DFT results

PBEsol ΔSCF on r²SCAN+rVV10 geometries run on clean Si(100)-p(2×2) with buckled dimers, Si atom (bonded to N and 3 C; one of 2 alike) of intact adsorbed SiMe3(NHSiMe3), θ = 0.85 nm⁻² (remark: its lab check passed, but had no case like this; at best metastable, as a reacted form is lower) finished: core-level Si 2p3/2 binding energy (from the vacuum level of the adsorbate-free surface, calibrated to one measured line) = 106.53 eV, core-level Si 2p3/2 binding-energy shift (relative to the substrate's own line) = 2.19 eV
r²SCAN ΔSCF on r²SCAN+rVV10 geometries run on α-cristobalite SiO2(101) with 2.4 OSiMe3 and 2.4 OH per nm², surface Si atom (bonded to O and 2 C, and to O of the adsorbate; 1.4 Å below the adsorbate-free surface's top heavy atom) beside reacted benzaldehyde (turned into C8H9O (with CH3 from the slab, on Si)), coverage 0.61 per nm² (remark: its lab check passed, but had no case like this; one of several forms of this termination; other products may be lower) finished: core-level Si 2p3/2 binding energy (from the vacuum level of the adsorbate-free surface, calibrated to one measured line) = 106.23 eV, core-level Si 2p3/2 binding-energy shift (relative to the substrate's own line) = -1.61 eV, initial-state part of the Si 2p3/2 shift (relative to the substrate's own line) = -1.36 eV, final-state (screening) part of the Si 2p3/2 shift (relative to the substrate's own line) = -0.25 eV